Simulation summary

According to PBE+D3(BJ), a two-dimensional crystal of Sb6STe8 [C2/m] (N = 2 layers) has an electron affinity of 4.32 eV.
According to HSE06@PBE, a (100) thin film of RbGaF4 (about 7 Å thick, orientation given in the ordered crystal's axes, with hydrogen in place of the outermost fluorine) has an electron affinity of 0.81 eV.
According to HSEsol, a RbCuTe(100) slab [P4/nmm] (t_film = 4.7 Å) has an electron affinity of 1.71 eV.
At the HSE06@PBE level, a MgCdS2(11-20) slab [P3m1] (t_film = 6.1 Å) shows an electron affinity of 3.34 eV.
According to r2SCAN, the (11-20) surface of LuGaO3 [R3c] (10.8 Å film) has an electron affinity of 3.49 eV.
According to r2SCAN, a SnGe2O6(001) slab [C2/c] (t_film = 5.3 Å) has an electron affinity of 5.51 eV.
According to r2SCAN, an orthorhombic silver indium sulfide(010) slab (t_film = 16.3 Å) has an electron affinity of 4.70 eV.
In experiments on SnO2 (P42/mnm), the electron affinity is 4.8 eV. According to RPBE, a tin dioxide(100) slab [P42/nmc] (t_film = 7.2 Å) has an electron affinity of 6.18 eV.